Calculated properties

DFT-r2SCAN run on amorphous InGaO_x (In/Ga = 2/1), O atom (bonded to 2 In and 2 Ga; 3.87 Å from the defect) at an O vacancy holding one H (charge -1; as H on metal; the missing O was bonded to 4 In; nearest metals In at 2.1 Å, In at 2.2 Å, In at 2.3 Å, In at 2.4 Å and Ga at 2.7 Å) (remark: not checked against measurements; a learned potential made the glass; it may ionize in a larger cell; metals trap two of the electrons, and in HSE06 such forms are almost never as stable as charge +1; without the cell's charged background, about 0.2 eV higher per unit of positive charge; with the core hole its sign may differ) finished: initial-state O 1s core-level shift (CLS) from the mean O binding energy in the defect-free film = 0.17 eV, initial-state O 1s core-level shift (CLS) from the same atom's binding energy in the pristine structure = 0.01 eV
RPBE//r²SCAN+rVV10 run on hydroxylated α-cristobalite SiO2(101) with 4.9 single silanols per nm², reaction O-Cu(hfac)* + HCOOH → O-Cu(O2CH)* + Hhfac (co-reactant's ligand exchange; following O-H* + Cu(hfac)2 → O-Cu(hfac)* + Hhfac; the grafted Cu is bonded to one O of the surface), surface cell area 1.63 nm² (remark: r2SCAN+rVV10 missed its lab check on barriers; a higher saddle may lie on the way; the saddle may be that of another motion) finished: activation barrier, largest rise from a minimum to a saddle = 1.05 eV, saddle-point energy relative to the separated reactants = 0.93 eV, reverse barrier (largest rise from a minimum to a saddle) = -0.02 eV, overall energy barrier including desorption (largest rise from any state to a later one) = 1.07 eV
B2GP-PLYP-D3(BJ)//ωB97X-D3(BJ) run on gas-phase dissociative ionization e⁻ + NiCl2(tmeda) → NiCl2⁺ + tmeda + 2 e⁻, tmeda: tetramethylethylenediamine (remark: not checked against measurements; a ground state's spin is unsure) finished: 0 K thermochemical threshold energy = 14.00 eV
r²SCAN+rVV10//rev-vdW-DF2 run on the reaction HCOOH* → HCO* + OH* on Mo(110) precovered with 3.6 PF3 per nm², 1.12 nm² cell (remark: not checked against measurements) finished: ΔE_r (each adsorbed species calculated separately) = -1.55 eV
B3LYP-D4/C-PCM with no outer waters run on aqueous [Ba(H3SiO4)(H2O)8]⁺, capped square antiprismatic, singlet, ligand bound by 1 OH, protonated at O ×2 and coordinated O; ligand, in any protonation state: silicate finished: bond length from Ba to the ligand's OH = 2.940 Å, r_min(Ba–O_water) = 2.804 Å, Ba–H2O bond length (max) = 2.981 Å
DFT-HSE06 run on HfZrO4 (hafnium zirconate) (P-1, triclinic), substitutional Li on the Hf site (Li_Hf), ordered structure, atoms exchanged with the bulk elements (remark: a hybrid suits this metal reservoir poorly; not checked against measurements) finished: defect formation energy with E_F halfway between the VBM and CBM = 7.53 eV, favored charge state for the Fermi level at the gap center = -3 e, formation energy E_f of the defect with charge +1 for a Fermi level at the top of the valence band = 9.14 eV, formation energy E_f of the defect with charge 0 for a Fermi level at the top of the valence band = 10.69 eV, formation energy E_f of the defect with charge -1 for a Fermi level at the top of the valence band = 12.28 eV, formation energy E_f of the defect with charge -3 for a Fermi level at the top of the valence band = 15.71 eV
DFT-HSE06 run on β-Ga2O3 (C2/m), Ca on Ga's site next to a vacancy of O, charge +3, spin 1, on the Ga site with 4 O at a mean 1.84 Å and the O site with 3 Ga at a mean 1.91 Å, about C1 symmetry, nucleus: O with 3 Ga at 1.85 to 1.98 Å, 2.59 Å from the atom with the most spin finished: ¹⁷O principal hyperfine coupling constant (smallest in magnitude) = -2.74 MHz, intermediate-magnitude principal value of the ¹⁷O hyperfine tensor = -2.85 MHz, ¹⁷O principal hyperfine coupling constant (largest in magnitude) = -30.5 MHz, core contribution to the ¹⁷O Fermi contact term = 7.78 MHz
ωB97M-V/SMD//B3LYP-D4 run on the aqueous cleavage of the Sn-N bond of Sn(OH)3-NHSn(OH)3 (a cluster model of the oxidised surface of a nitride of Sn) by water, 3 further explicit waters, in pure water, hydrolysis (remark: this method missed its lab check; the metal has fewer neighbors than in many solids, so may react far more easily than its film; the metal may hold too few waters; ωB97M-V's barriers on metals are below measured ones; forms with a further bridge, which can be much lower, were left out) finished: gas-phase electronic contribution to the activation free energy at 25 °C = 45.9 kJ/mol, continuum solvation contribution to the Gibbs energy of activation at 25 °C = 15.8 kJ/mol, contribution of the zero-point energy change to the free energy of activation at 25 °C = 3.3 kJ/mol, thermal enthalpy correction to ΔG‡ (excluding ZPE) at 25 °C = -4.0 kJ/mol, entropy term (-TΔS) of the free energy barrier at 25 °C = 8.3 kJ/mol
optB88-vdW//rev-vdW-DF2 run on reaction Hf(CH3O)(MeCp)2(NH3)* → Hf(CH3O)(MeCp)2(NH2)* + H* on Hf/N-terminated HfN(100) (remark: the same calculation in rev-vdW-DF2 missed its lab check) finished: transition-state energy relative to the adsorbed reactant = 0.51 eV
RPBE run on an N dangling bond (backed by two Si) near the interface of Si3N4 on GaN(1-100), 3.4 Å into the amorphous Si3N4 from interface 2, total charge 0, reaction: N• + H2 → N-H + H (remark: one path at one site in one model; the released atom ends up bonded, not free; not checked against measurements) finished: IS energy referenced to the separated reactants, neutral dangling bond and gas-phase H2 = 0.88 eV
RPBE on r²SCAN geometries run on fluorinated monoclinic HfO2(-111) at a coverage of 18.3 F nm⁻², recoil ejection of F from the surface, kick 50° from the outward normal at a random open azimuth to the outermost F, which has 1 F-Hf bond to the surface, 1.31 nm² cell at 0 K (remark: not checked against measurements) finished: ΔE for removal of neutral F to infinity (all atoms frozen) = 6.79 eV
r²SCAN+rVV10 on rescaled PBEsol geometries run on cubic Ni (nickel) (Fm-3m, cubic), B step edge (close-packed, triangular microfacet) on the (111) face, obtained from the unreconstructed stepped (331) surface with single-layer steps and 5.0 Å terraces (remark: this method missed its lab check) finished: energy to form one repeat length of step edge = 421 meV, step energy per unit length = 171.7 meV/Å
DFT-r2SCAN run on amorphous InGaZnO_x (In/Ga/Zn molar ratio 1/3/6), Zn atom (neighbours O at 1.84, 1.85 and 1.96 Å; nearest metal Zn at 2.96 Å; 2.01 Å from the defect) at an O vacancy (charge +2; the missing O was bonded to 1 Ga and 3 Zn; nearest metals Zn at 2.0 Å, Zn at 2.0 Å, Ga at 2.2 Å, Zn at 2.8 Å and Ga at 3.0 Å) (remark: not checked against measurements; a learned potential made the glass; includes a lasting rearrangement of the glass; without the cell's charged background, about 0.2 eV higher per unit of positive charge; with the core hole its sign may differ) finished: initial-state Zn 1s core-level shift (CLS) from the mean Zn binding energy in the defect-free film = 1.20 eV, initial-state Zn 1s core-level shift (CLS) from the same atom's binding energy in the pristine structure = 0.85 eV
a collision-limit estimate on r²SCAN-D4//PBE0-D3(BJ) run on the gas-phase reaction SnH3Ph → SnH3 + Ph (remark: not checked against measurements) finished: maximum possible log10 k∞ at 200 °C, k∞ in s⁻¹ = -14.1, maximum possible log10 k∞ at 300 °C, k∞ in s⁻¹ = -8.5, maximum possible log10 k∞ at 400 °C, k∞ in s⁻¹ = -4.6
DFT-HSE06 run on 4H-SiC (P63mc), Si on C's site next to Ti on Si's site, 4H polytype, charge +3, spin 1/2, on the quasi-cubic site of C and the quasi-cubic site of Si, about Cs symmetry, nucleus: Si with 4 C at 1.81 to 1.93 Å, 1 Ti at 2.29 Å and 3 Si at 2.41 to 2.45 Å, part of the defect, 2.29 Å from the atom with the most spin (remark: the ground state is unsure; the isotropic part lacks core polarization) finished: isotropic ²⁹Si hyperfine parameter A_iso = 4.45 MHz, A_dip(²⁹Si) (A∥ = A_iso + 2A_dip) = -0.79 MHz
rev-vdW-DF2//r²SCAN+rVV10 run on Si(100)-2×1 with the dangling bond of every dimer atom saturated by one Cl, etch step (*Si)2(*SiCl)SiCl + HCl(g) → (*Si)(*SiCl)SiCl2 + *SiH (HCl breaking the Si-Si back bond; doped with As; As in place of a subsurface Si, two bonds from the site), 1.18 nm² supercell (remark: not checked against measurements; a state is metallic, and so sensitive to the k-mesh; for very heavy doping, and the dopant's effect is uncertain by about 0.1 eV; other bonds change too; the product probably lies well above its usual form) finished: product energy relative to the separated reactants = 0.76 eV